complex formed between SiCl3(CH2CH2CH3) and Si(OH)(OSiH3)3 in the gas phase before they react to yield SiCl2(OH)(CH2CH2CH3) and SiCl(OSiH3)3, singlet; second reactant: a molecular model of a lone silanol; surface modeled: silica
functional: ωB97M-V//ωB97X-D3(BJ)
remark: not checked against measurements
H_rel (298 K, separated reactants as zero): -25.4 kJ/mol